Simulation summary

compound & space group & system & theory & result \\
\hline
alpha-quartz SiO2 & - & Pb_{Si} defect, charge -1, spin 1/2, about C1 symmetry & DD-PBE0 on HSE06 geometries & total oxygen spin population 0.64 electrons; total lead spin population 0.35 electrons; total silicon spin population 0.01 electrons \\
cubic Y2O3 & Ia-3 & Ti_{Y} defect, charge +2, spin 1/2, on the Y site with 6 O at a mean 2.28 Å, about C1 symmetry & DFT-HSE06 & total oxygen spin population 1.04 electrons; total titanium spin population -0.02 electrons; total yttrium spin population -0.03 electrons \\
rutile TiO2 & P42/mnm & Os on Ti's site, charge -1, spin 1/2, about C2h symmetry & PBEsol on HSE06 geometries & total oxygen spin population 0.29 electrons; total osmium spin population 0.67 electrons; total titanium spin population 0.05 electrons \\
monoclinic ZrO2 & - & V_{O}-Ta_{Zr} associate, charge 0, spin 1/2, on the O site with 4 Zr at a mean 2.21 Å, about C1 symmetry & DD-PBE0 on HSE06 geometries & total oxygen spin population 0.25 electrons; total tantalum spin population 0.59 electrons; total zirconium spin population 0.16 electrons \\